Simulation summary

the gas-phase reaction NiCl2(tmeda) → NiCl(tmeda) + Cl (tmeda: tetramethylethylenediamine) was studied in PBE0-D3(BJ), where its d_reactant(Ni-Cl), leaving ligand equals 2.202 Å, its total WMBO to the leaving ligand equals 0.42, its k_rel (relaxed force constant) of the bond undergoing dissociation equals 150 N/m, its Bader charge of the leaving ligand in the reactant equals -0.69 e and its electronic dissociation energy to frozen fragments equals 446 kJ/mol.